First-principles data

DFT (PBEsol) gives Pt at the Co position (Pt_Co) in tetragonal CoNiAl₂ (space group P4/mmm) (25% Pt-doped) a density of states within about 0.4 eV of the Fermi energy of 0.499 states/eV per atom, a spin polarization around the Fermi energy of 0.74 %, a total magnetization of the cell of 1.728 μB and a maximum local spin moment of 0.559 μB.

PBE+D3 gives B at the C position (B_C) in 3C-GeC (1 of 16 replaced) (remark: doubtful) a total magnetization of the cell of 0.341 μB and a maximum local spin moment of 0.037 μB.